Calculated properties

- rhombohedral copper zirconate (R3): DFT-PBEsol (remark: not the ground state) density 5.937 g/cm³, mean distance to the nearest neighbour 2.041 Å, lattice constant a 5.334 Å, lattice constant c 13.81 Å, mean distance from the Cu site to its 6 nearest neighbours 2.114 Å
- orthorhombic ZrWN₂ (Pmm2): DFT (LDA) density of states within about 0.2 eV of the Fermi level 0.084 states/eV per atom
- cubic Zn₄GeBr₄ (P4̄3m): DFT-PBEsol formation energy -0.25 eV per atom
- monoclinic TiVO₄ (Cm), uniaxial [010] strain of +3%, laterally clamped: DFT-PBE mean distance to the nearest neighbour 1.846 Å, shortest distance from Ti to its first shell of neighbours 1.778 Å, longest distance from Ti to its first shell of neighbours 2.152 Å
- trigonal InNiPdSn (P3m1), fixed AgNiPdSn cell: DFT-PBEsol density of states within about 0.2 eV of the Fermi level 0.592 states/eV per atom, mean Fermi velocity 4.717 10⁵ m/s
- TaNb2C3 (Immm): DFT-r2SCAN longest distance from Ta to its first shell of neighbours 2.239 Å
- orthorhombic Ir₃Co₅ (Fmm2), (100) biaxial strain, ε_∥ = -3.6%, ε_⊥ = 0: DFT-PBEsol calculated band gap 0.00 eV
- trigonal MgZnO₂ (P3m1): rigid-ion Morse (force field) volume 9.3 Å³ per atom
- monoclinic CoPtPdNi (Pm), (001)-plane biaxial strain: +0.5%: DFT-PBEsol longest distance from Ni to its first shell of neighbours 2.758 Å, strain normal to the (001) plane -0.603 %
- monoclinic HfZrTi₂O₈ (C2/m), (100)-plane biaxial strain: +0.5%: DFT-r2SCAN hole mass (harmonic mean over directions) 1.951 m_e, energy relative to the unstrained cell 0.528 meV/atom, mean in-plane stress, positive in tension 1.632 GPa
- trigonal platinum dibismuthide (P31m), (0001)-plane biaxial strain: -4.5%: DFT (LDA) mean in-plane stress, positive in tension -5.638 GPa
- Ge₂SSe₃, two-dimensional (2D) nanosheet, fixed Sn₂SSe₃ cell: DFT-PBE electron affinity 6.00 eV
- monoclinic SnSiGe₂ (Cm), (001) biaxial strain, ε_∥ = +2%, ε_⊥ = 0: DFT-r2SCAN calculated smallest direct gap 0.239 eV
- orthorhombic Mo₂S₃Te (Imm2): DFT (LDA) formation energy -0.92 eV per atom
- monoclinic Sc₆AlInN₈ (P2/m), +1% strain applied along the [010] axis: PET-OMAD-S (machine-learned potential) energy relative to the unstrained cell 1.190 meV/atom, uniaxial stress, positive in tension 3.451 GPa
- rhombohedral VHfCN (R3m): PET-OMAD-S (machine-learned potential) (remark: without LO-TO splitting) highest zone-center phonon frequency 684 cm⁻¹